Calculations on HfTa₂C₃ (space group Immm, orthorhombic) with GGA-PBEsol yield an average DOS within approximately ±0.2 eV of the Fermi level of 0.276 states/eV per atom, a polycrystalline shear modulus in the Voigt-Reuss-Hill approximation of 222.8 GPa, an E_VRH of 540.4 GPa, a direction-averaged Drude plasma frequency of 6.734 eV, a ρ_0λ averaged over transport directions of 9.210 10⁻¹⁶ Ω m² and a Poisson's ratio (Hill) of 0.213.
Calculations on AlGa₃Ca (space group I4mm, tetragonal) (pressure: 8 GPa) with SevenNet-0 (machine-learned potential) yield a cell volume per atom of 18.4 Å³ per atom.
With GGA-PBEsol, we obtain for SrCsH₂F (space group P4/mmm, tetragonal) (in the CsCaH₂F lattice) a calculated direct band gap of 2.118 eV.
With HSE06 hybrid DFT, we obtain for Cu2Lu2STe3 (space group C2) (on the lattice of Cu2In2STe3) a calculated direct band gap of 2.151 eV.